Formula & Symmetry & System & Functional & Remark & Smallest eigenvalue of the on-site force-constant matrix of Cl [eV/Å²] & on-site force constant of Cl along the intermediate principal axis [eV/Å²] & on-site spring constant k_max of chlorine in the direction of greatest stiffness [eV/Å²] \\
\hline
diamond cubic Si & Fd-3m & Cl on Si's site, charge +2, 1 unpaired electron & DFT-r2SCAN & rough, as an atom is too loosely held to be harmonic; its structure depends on the supercell's size & 0.9 & 0.9 & 4.0 \\